Computed values

formula; symmetry; theory; total magnetic moment per atom [Bohr magnetons per atom]
BrGdO; P4/nmm, No. 129; r2SCAN+rVV10; 0.00
Co4Ni7Pt; P-1, No. 2; r2SCAN; 1.08
Ba3Fe2IrO9; P63mc, No. 186; r2SCAN+U; 0.20
SrNi2Ti2O7; Fmm2; r2SCAN+U; 0.00